When LiInBiCl [P-6m2] is calculated with RPBE (remark: doubtful: it includes the strain energy of another functional's geometry), the formation energy per atom is -0.4 eV per atom.
When Al5InAs3P3 [P1] (+3.6% [100] uniaxial strain, lateral dimensions fixed) is calculated with PBE+D3(BJ), the calculated band gap is 1.4 eV.